Calculated properties

cubic RhNaF6 (Fm-3m) by v2-sregTM -> spin polarisation in the vicinity of the Fermi level -98.82 %, maximum atom-resolved spin moment 1.166 μ_B
TaLaGe, (100)-oriented film, about 8 Å thick (on the ordered crystal's own axes), with Ce for the outermost La by DFT (PBEsol) -> spin polarisation in the vicinity of the Fermi level 55.16 %, maximum atom-resolved spin moment 0.863 μ_B
hexagonal Zn3Ni2Ca (P6/mmm), Fe incorporated on the Ni sublattice, 1 in 12 by hybrid DFT (HSE06) -> spin polarisation in the vicinity of the Fermi level -0.15 %, net spin magnetisation per cell 2.654 μ_B, maximum atom-resolved spin moment 3.030 μ_B
chromium gallium carbide MAX phase (P63/mmc), Mo incorporated on the Ga sublattice, 1 in 8 by DFT (r2SCAN) (remark: doubtful) -> spin polarisation in the vicinity of the Fermi level 40.00 %, maximum atom-resolved spin moment 2.320 μ_B
monoclinic Ni3Pt4Mo (C2/m) by vdW-DF-cx (remark: doubtful) -> spin polarisation in the vicinity of the Fermi level -10.92 %
cubic Au2MnMg(110) surface (Fm-3m), 6.8 Å film by hybrid DFT (HSE06) (remark: doubtful) -> spin polarisation in the vicinity of the Fermi level -38.50 %
Cu2Ni3Co, (0001)-oriented film, about 12 Å thick, with Pt for the outermost Ni by MS1 (remark: doubtful) -> spin polarisation in the vicinity of the Fermi level -48.19 %
orthorhombic NiPtFe4(110) surface (Pmmm), 4.2 Å film by DFT (LDA) (remark: doubtful) -> spin polarisation in the vicinity of the Fermi level -75.00 %
orthorhombic lanthanum titanium trioxide, Mn incorporated on the Ti sublattice, 1 in 8 by vdW-DF-C09 -> spin polarisation in the vicinity of the Fermi level -17.59 %, net spin magnetisation per cell 2.788 μ_B, maximum atom-resolved spin moment 4.192 μ_B
hexagonal barium ruthenate (BaRuO3) (P63mc), Fe incorporated on the Ru sublattice, 25% Fe by LAK -> spin polarisation in the vicinity of the Fermi level -71.10 %, net spin magnetisation per cell 5.991 μ_B, maximum atom-resolved spin moment 1.622 μ_B
CrAu8Ag2 (P-1), (010) surface, 9.8 Å film by DFT (r2SCAN) (remark: not the ground state) -> spin polarisation in the vicinity of the Fermi level 8.50 %, maximum atom-resolved spin moment 3.966 μ_B
tetragonal Co2Ti3 (P4/mmm) by DFT (r2SCAN) -> spin polarisation in the vicinity of the Fermi level 40.91 %, maximum atom-resolved spin moment 1.375 μ_B
cubic Fe3Ge(110) surface (Fm-3m), 6.0 Å film by MGGAC (remark: doubtful) -> spin polarisation in the vicinity of the Fermi level -44.62 %
monoclinic CoFeTe4 (P2/m), 2D form, 1 layer by DFT (r2SCAN) (remark: doubtful) -> spin polarisation in the vicinity of the Fermi level -21.90 %
tetragonal NbNiGe2 (P4/nmm), neutral Ni interstitial, 32-atom cell by DFT (PBEsol) -> spin polarisation in the vicinity of the Fermi level -6.73 %, maximum atom-resolved spin moment 0.226 μ_B
Ba3Hf2VO9 (P-3m1) by DFT (r2SCAN) -> spin polarisation in the vicinity of the Fermi level 99.53 %, maximum atom-resolved spin moment 0.867 μ_B
Ni8Ge (I4/mmm) by DFT (PBEsol) (remark: doubtful: the average over energy may be far from the value at the Fermi level itself, and can even change the other way) -> spin polarisation in the vicinity of the Fermi level -30.90 %
cubic GaCoSc2 (Fm-3m) by r2SCAN+rVV10 (remark: not the ground state) -> spin polarisation in the vicinity of the Fermi level 4.79 %, maximum atom-resolved spin moment 1.693 μ_B
cubic CuFr2F6 (Fm-3m), O incorporated on the F sublattice, 1 in 24 by DFT (PBEsol) -> spin polarisation in the vicinity of the Fermi level 87.19 %, net spin magnetisation per cell 3 μ_B, maximum atom-resolved spin moment 0.835 μ_B
trigonal Al2V3Ti5N6 (P3m1), Mn incorporated on the vanadium sublattice (site 1 of 3), 11.1% Mn by DFT (r2SCAN) (remark: doubtful) -> spin polarisation in the vicinity of the Fermi level 6.60 %, net spin magnetisation per cell 5.312 μ_B, maximum atom-resolved spin moment 3.728 μ_B
rhombohedral ferric oxide (Fe2O3) (R-3c) by DFT (PBEsol) -> spin polarisation in the vicinity of the Fermi level -78.65 %, maximum atom-resolved spin moment 0.893 μ_B; vs expt.: ordered moment = 5 μB (α, corundum, for Fe, approximate, neutron diffraction)
rhombohedral Ru2Ba3O8 (R-3m) by DFT (PBEsol) -> spin polarisation in the vicinity of the Fermi level -44.87 %, maximum atom-resolved spin moment 0.563 μ_B
tetragonal Ir2PrGe2(100) surface (P4/nmm), 4.2 Å film by DFT (PBEsol) -> spin polarisation in the vicinity of the Fermi level 68.31 %, maximum atom-resolved spin moment 1.812 μ_B
CoRh, (110)-oriented film, about 9 Å thick ({100} on the underlying cubic axes), with Ni for the outermost Co by DFT (PBEsol) -> spin polarisation in the vicinity of the Fermi level -12.87 %, maximum atom-resolved spin moment 1.814 μ_B
hexagonal Bi2Ta3S6 (P63/mcm), Mo incorporated on the Bi sublattice, 1 in 8 by DFT (r2SCAN) -> spin polarisation in the vicinity of the Fermi level 6.52 %
CrPd9Au2 (P4/mmm), In substituting for Au, 1 in 4 by MS-B86bl (remark: not the ground state) -> spin polarisation in the vicinity of the Fermi level 17.26 %, maximum atom-resolved spin moment 3.129 μ_B
tetragonal MnKTe2(100) surface (I-4m2), 6.4 Å film by vdW-DF-C09 (remark: doubtful) -> spin polarisation in the vicinity of the Fermi level 36.58 %
Ba3Fe2O8 (R-3m) by MS-B86bl -> spin polarisation in the vicinity of the Fermi level 83.27 %, maximum atom-resolved spin moment 2.219 μ_B
cubic RuTi3 (Fm-3m), Ta incorporated on the Ti sublattice (next to 4 Ru and 4 Ti), 1 in 24 by DFT (PBEsol) (remark: doubtful) -> spin polarisation in the vicinity of the Fermi level 0.25 %
tetragonal Ga2FeRu4Mn (P4/mmm), Si incorporated on the Ga sublattice (site 1 of 2), 1 in 8 by DFT (r2SCAN) (remark: doubtful: the average over energy may be far from the value at the Fermi level itself, and can even change the other way) -> spin polarisation in the vicinity of the Fermi level 64.59 %
rock-salt nickel oxide, In incorporated on the Ni sublattice, 1 in 16 by DFT (r2SCAN) (remark: not the ground state; doubtful) -> spin polarisation in the vicinity of the Fermi level -99.83 %
cubic perovskite FeBaO3, Lu incorporated on the Ba sublattice, 1 in 8 by DFT (PBEsol) (remark: doubtful) -> spin polarisation in the vicinity of the Fermi level -31.97 %